Computed values

| compound | space group | system | functional | remark | result |
|---|---|---|---|---|---|
| CuRuO3 | No. 10 | - | r2SCAN meta-GGA | the magnetic order is undecided | maximum on-site magnetic moment 0.84 Bohr magnetons; saturation magnetic polarisation Js 0.00 T; magnitude of the spin polarization at the Fermi level 0.00 % |
| BiGeRuO7 | No. 2 | - | r2SCAN+rVV10 | the magnetic order is undecided | net magnetization 0.10 μB per atom |
| TiVAl4 | I41md | - | DFT (PBEsol) | - | bulk modulus B 123 GPa |
| Au2Ga3Al | No. 123 | - | r2SCAN meta-GGA | - | atomic volume 18.6 Å³/atom |
| Mg3CdTe4 | No. 215 | (110)-oriented surface | r2SCAN+rVV10 | - | specific surface energy 0.45 J/m^2 |
| TiMn2 | No. 63 | - | r2SCAN meta-GGA | - | ρ 6.19 g/cm^3; energy relative to competing phases 30 meV atom⁻¹; atomisation energy per atom 3.82 eV/atom; Fermi-level density of states 0.63 per eV per atom |
| BiCuO3 | No. 161 | - | r2SCAN+U | - | maximum on-site magnetic moment 0.81 Bohr magnetons; saturation magnetic polarisation Js 0.00 T; E(lowest non-FM order) − E(FM) -214 meV per magnetic atom |
| LiMoO3 | R3c | bands: r2scan, kelvin: 600 | r2SCAN+DMFT on the frontier bands at 600 K, paramagnetic | - | paramagnetic gap from DMFT on the frontier bands 0.0 eV; screened local moment along a single axis in paramagnetic frontier-band DMFT 0.2 Bohr magnetons |